compound  space group  case  theory  remark  result  observed
rhombohedral K2TaNbO6  R3m, #160  +3% biaxial strain in the (0001) plane  PBE  doubtful  hole mass (harmonic mean over directions) 1.700 m_e  -
lithium niobite (LiNbO2)  -  at 4.5 GPa  mBJ  -  hole mass (harmonic mean over directions) 0.765 m_e  -
tetragonal ordered Ge0.5Si0.5S2  P-4m2, #115  -  PBE+D3(BJ)  doubtful  hole mass (harmonic mean over directions) 0.998 m_e  -
SrPbZr2O6  Pmm2  +1.6% biaxial strain in the (010) plane, other dimensions held  PBEsol  doubtful  hole mass (harmonic mean over directions) 1.906 m_e  -
orthorhombic Cs2Sn2Cl3Br3  Pmm2, #25  +2.4% biaxial strain in the (001) plane, other dimensions held  r²SCAN  -  hole mass (harmonic mean over directions) 0.188 m_e; energy relative to the unstrained cell 4.530 meV/atom; mean in-plane stress, positive in tension 0.736 GPa  -
Ta3NbO10  Pm  +1.5% shear strain between [100] and [010]  PBE  -  hole mass (harmonic mean over directions) 2.140 m_e; energy relative to the unstrained cell 0.578 meV/atom; shear stress 0.871 GPa  -
GeSb2STe3  -  freestanding sheet, -3% uniaxial strain in its plane, at right angles to a shortest lattice vector  PBEsol  doubtful: the gap is so narrow that the bands may be inverted  hole mass (harmonic mean over directions) 0.143 m_e  -
ilmenite NaNbO3  -  -  PBE  doubtful  hole mass (harmonic mean over directions) 2.770 m_e  -
Ga2Al3P3As2  Imm2  -  PBE  -  hole mass (harmonic mean over directions) 0.241 m_e  -
monoclinic Ge4SSeTe2  C2/m, #12  -  PBE  doubtful: the gap is so narrow that the bands may be inverted  hole mass (harmonic mean over directions) 0.045 m_e  -
monoclinic ordered HfS0.6Se1.4  Cm, #8  -  optB86b-vdW  -  hole mass (harmonic mean over directions) 0.319 m_e  -
8H-SiC  P63mc  +0.8% uniaxial strain along [1-100]  GFN1-xTB (tight binding)  -  hole mass (harmonic mean over directions) 0.923 m_e  unstrained SiC (phase not stated): hole mass = 1 m_e (mean value)
ferroelectric LiTaO3  R3c  +3.6% biaxial strain in the (0001) plane  PBE  doubtful  hole mass (harmonic mean over directions) 2.586 m_e  -
beta-Si3N4  -  +3.6% uniaxial strain along [1-100]  r²SCAN  -  hole mass (harmonic mean over directions) 1.071 m_e; energy relative to the unstrained cell 14.50 meV/atom; uniaxial stress, positive in tension 12.75 GPa  -
orthorhombic TiSiO4  Cmmm, #65  -  LDA  -  hole mass (harmonic mean over directions) 1.739 m_e  -
Ga5AlP3As3  Cm  -  r²SCAN  -  hole mass (harmonic mean over directions) 0.208 m_e  -
monoclinic YSc4GaN6  Cm, #8  -  r²SCAN  -  hole mass (harmonic mean over directions) 0.645 m_e  -
monoclinic SnMoO5  P21/m, #11  +0.8% biaxial strain in the (001) plane  rev-vdW-DF2  doubtful  hole mass (harmonic mean over directions) 3.079 m_e  -
trigonal Ga4TeSeS2  P3m1, #156  -  r2SCAN+D3(BJ)  -  hole mass (harmonic mean over directions) 0.270 m_e  -
SnSiO4  C2  at 2 GPa  PBEsol  doubtful  hole mass (harmonic mean over directions) 5.239 m_e  -
Al3PAs2  P3m1  -  WC  -  hole mass (harmonic mean over directions) 0.267 m_e; shear modulus (Hill average) 41.44 GPa; Young's modulus (Hill average) 105.5 GPa; elastic constant C11 140.6 GPa; elastic constant C12 49.90 GPa  -
tetragonal BaPbZr2O6  I4mm, #107  on the lattice of BaPbTi2O6  PBEsol  -  hole mass (harmonic mean over directions) 0.752 m_e  -
tetragonal CsGeBrCl2  P4/mmm, #123  on the lattice of CsSnBrCl2  PBE  -  hole mass (harmonic mean over directions) 0.190 m_e  -
ZnGeO2  Cmc21  -  LDA  -  hole mass (harmonic mean over directions) 0.665 m_e  -
Ga4N3Cl3  -  sheet, +2% uniaxial strain along a shortest lattice vector, other dimensions held  PBE+D3(BJ)  -  hole mass (harmonic mean over directions) 2.256 m_e  -
GeS  -  freestanding sheet  revPBE  -  hole mass (harmonic mean over directions) 0.727 m_e  -
tetragonal Na2La2Si3O10  I4/mmm, #139  -2.4% biaxial strain in the (001) plane, other dimensions held  r²SCAN  -  hole mass (harmonic mean over directions) 1.241 m_e; energy relative to the unstrained cell 19.08 meV/atom; mean in-plane stress, positive in tension -12.67 GPa  -
wurtzite BN  -  -  PBEsol  -  hole mass (harmonic mean over directions) 0.690 m_e  -
tetragonal perovskite PbTiO3  -  +1% biaxial strain in the (001) plane  PBEsol  -  hole mass (harmonic mean over directions) 0.474 m_e; energy relative to the unstrained cell 1.332 meV/atom; mean in-plane stress, positive in tension 1.659 GPa  -
ordered MoS1.5Se0.5  -  freestanding sheet  GFN1-xTB (tight binding)  -  hole mass (harmonic mean over directions) 1.312 m_e  -
tetragonal BaSrZr2O6  P4/mmm, #123  +3.6% biaxial strain in the (001) plane, other dimensions held  PBEsol  doubtful  hole mass (harmonic mean over directions) 1.314 m_e  -
ZrGeO4  Cmmm  -  PBE  -  hole mass (harmonic mean over directions) 1.759 m_e; shear modulus (Hill average) 102.3 GPa; Young's modulus (Hill average) 261.7 GPa; Poisson's ratio (Hill average) 0.280; longitudinal speed of sound in a polycrystal 7.800 km/s  -